DFT results

Compound & Space group & System & Functional & Remark & Result \\
\hline
SbTe & P3̄m1, no. 164 & Fe incorporated on the Sb sublattice (site 2 of 3), substitution level 1/24 & HSE06 & doubtful: the moment doesn't fit the electron count, so bands are partly filled on this k-mesh & computed energy gap between occupied and unoccupied states 0.000 eV; net spin magnetisation per cell 4.5 Bohr magnetons; maximum spin magnetic moment on a single atom 3.506 Bohr magnetons \\
potassium tin antimonide KSnSb & P6₃mc, no. 186 & neutral Sb self-interstitial, calculated in a cell of 24 atoms & r2SCAN & - & largest host-atom relaxation distance 1.563 Å \\
rhombohedral NbKO₃ & R3m, no. 160 & Sn incorporated on the Nb sublattice, substitution level 1/7 & HSE06 & - & computed widest DOS gap near the Fermi level E_F 3.410 eV; computed energy gap between occupied and unoccupied states 0.000 eV; net spin magnetisation per cell 0.999 Bohr magnetons; maximum spin magnetic moment on a single atom 0.095 Bohr magnetons \\
Pd₃Pt₃Ge₂Si & P3, no. 143 & neutral Pt-site vacancy, calculated in a cell of 27 atoms & PBEsol & - & DOS within ~0.4 eV of E_F 0.241 states/eV per atom \\
SiGe & P3m1 & neutral Si vacancy, 36-atom cell, Si-rich & PBEsol & - & formation energy 2.51 eV \\
zinc molybdenum oxide Zn₂Mo₃O₈ & P6₃mc, no. 186 & - & HSE06 & doubtful: it includes the strain energy of another functional's geometry & formation enthalpy -1.82 eV/atom \\
Hf-Cu-Zn compound HfCuZn & P6̄m2, no. 187 & - & PBEsol & - & V/N 15.3 Å3/atom \\
W-Fe-Ir compound WFeIr₂ & I4/mmm, no. 139 & - & r2SCAN & - & total magnetic moment per atom 0.66 Bohr magnetons per atom \\
W-Ir compound WIr₃ & Pm3̄m, no. 221 & neutral antisite Ir on the W sublattice, calculated in a cell of 32 atoms & r2SCAN & - & average outward displacement of the defect's nearest neighbors 0.019 Å; largest host-atom relaxation distance 0.019 Å \\
yttrium rhodium germanide YRhGe & Pnma, no. 62 & (110) surface plane, thickness t = 9.1 Å & PBEsol & doubtful: the cells may differ in a second way, such as a distortion that only some of them made, so their differences needn't come from the stated change & E_surf 1.89 J/m2 \\
scandium bismuth aluminum oxide ScBi₂AlO₆ & P2₁/c, no. 14 & (010) surface plane, thickness t = 8.4 Å & HISS & - & computed lowest direct bandgap 3.858 eV \\
Fe-Ni-Ga compound Fe₂NiGa & P4/mmm, no. 123 & neutral Ga-site vacancy, calculated in a cell of 32 atoms & PBEsol & - & average outward displacement of the defect's nearest neighbors -0.050 Å; largest host-atom relaxation distance 0.052 Å \\